First-principles data

Compound	Space group	Case	Theory	Remark	Result
Mo(PF3)6(g) + 2 SiHCl3(g) + 2 H2(g) → MoSi2(s) + 6 PF3(g) + 6 HCl(g)	-	-	optB88-vdW//rev-vdW-DF2	this method missed its lab check, putting depositions too far uphill	reaction free energy with each gas at 1 bar (200 °C) 1.04 eV; reaction free energy with each gas at 1 bar (300 °C) -0.06 eV; reaction free energy with each gas at 1 bar (400 °C) -1.15 eV
ordered Hf0.5Zr0.5O2	Pc	vacancy–tungsten defect pair (v(O)–W(Hf)), polar orthorhombic phase, Hf and Zr in alternate (001) planes, charge -1, spin 1/2, on the O site with 1 Hf and 2 Zr at a mean 2.11 Å, about C1 symmetry, nucleus: O with 2 Zr at 2.10 to 2.17 Å, 1 Hf at 2.18 Å and 1 W at 2.28 Å, 2.28 Å from the atom with the most spin	HSE06	this charge is never the stable one; the ground state is unsure	principal ¹⁷O hyperfine value (smallest in size) -0.77 MHz; principal ¹⁷O hyperfine value (middle in size) 1.89 MHz; principal ¹⁷O hyperfine value (largest in size) -8.96 MHz; core-polarization part of the isotropic ¹⁷O hyperfine coupling 1.01 MHz
hydroxylated (101) face of α-cristobalite SiO2 with 4.9 OH nm⁻² present as single silanols	-	band of the umbrella of CH3 bonded to C (6 modes per cell) at the reacting site after the step O-H* + Hf(OiPr)4 → O-Hf(OiPr)3* + iPrOH, supercell cross-section 1.6 nm²	PBEsol	not checked against measurements; another conformer than in r2SCAN+rVV10; the product may have lower forms	infrared intensity (per cell, field normal to the surface) 22 km/mol
RuTi	Pm-3m	manganese diffusion by exchange with a vacancy, Ru-site species + V_Ru pair, chemical-potential range cut off by elemental precipitation or spontaneous vacancies, stability against other compounds not imposed	optB86b-vdW on r2SCAN geometries	the same calculation in r2SCAN missed its lab check; an upper bound; diffusion in real samples may be far faster	activation energy of diffusion with equilibrium vacancies (Ru-rich) 6.75 eV; activation energy of diffusion with equilibrium vacancies (Ti-rich) 5.22 eV
tin atom replacing iridium at the Σ3 [1-10](112) symmetric tilt grain boundary in IrAl of CsCl type	-	Ir-site substitution at the loosest site, GB area per solute 0.88 nm²	r2SCAN	not checked against measurements	segregation energy from a substitutional site in bulk IrAl (negative if bound) -0.75 eV
Al	Fm-3m	substitutional Cr (Al site) at the 1/2⟨110⟩ dislocation of 60° character, dislocation with b = 1/2⟨110⟩ lying along ⟨110⟩ in the (111) slip plane, defect–image distance 8.5 Å along the line	PBEsol	-	distance from Cr to its nearest atom (in the bulk) 2.74 Å; Löwdin charge of Cr (in the bulk) 0.46 e; Hirshfeld moment of Cr (in the bulk) 0.68 μB
Ar solute atom at the Σ3 (111) symmetric tilt grain boundary about [1-10] in fcc Cu	-	Γ = 1/0.66 atoms/nm²	RPBE	the same calculation in r2SCAN missed its lab check	segregation energy from a substitutional site in bulk Cu (negative if bound) (most stable site) 0.05 eV
gas-phase dissociative ionization e⁻ + InMe2(iPr-amd) → InMe(iPr-amd) + CH3⁺ + 2 e⁻	-	iPr-amd: N,N'-diisopropylacetamidinato	PBE0-D3(BJ)//ωB97X-D3(BJ)	not checked against measurements	thermochemical threshold energy at 0 K 12.70 eV
an extra Ni atom in amorphous Al2SiO5	-	charge +1, Fermi level at mid-gap, mean over cells' lowest sites	r2SCAN	not checked against measurements; a learned potential made the glass	solution energy (against bulk Ni) 1.52 eV; solution energy (against a free Ni atom) -3.07 eV
clean Ta(110)	-	ordered monolayer of the alcohol C12H26O (R-OH → RO* + ½ H2, R = dodecyl), 4.35 molecules per square nanometre, with 1 in the computational cell	rev-vdW-DF2	-	number of gauche bonds in the tails 0 per cell; mean number of bonds to the surface 3 per molecule; mean bond length from the molecule's O to the surface's Ta 2.22 Å
HfO2	Pca21	tantalum–nitrogen defect pair (Ta(Hf)–N(O)), charge 0, at a 4-fold site of O, C1 symmetry, local vibrational mode: the only one	r2SCAN	may lie within the host's longitudinal optical band	share of the mode's kinetic energy (on the defect's N) 0.55; share of the mode's kinetic energy (on an O 2.49 Å from the defect's N) 0.17; share of the mode's kinetic energy (on a nearby O) 0.07; share of the mode's kinetic energy (on an O 2.51 Å from the defect's N) 0.03; share of the mode's kinetic energy (on an O 2.61 Å from the defect's N) 0.02
reaction Rh(C2H4)(Cp)* → Rh(C2H4)* + (Cp)* on Rh(100)	-	-	harmonic transition-state theory on optB88-vdW//rev-vdW-DF2	the same calculation in rev-vdW-DF2 missed its lab check on barriers; the barrier may be far too high, as the path may not begin at the reactant's lowest pose	log10 of the backward rate constant in s⁻¹ (300 °C, per site at unit coverages) 3.6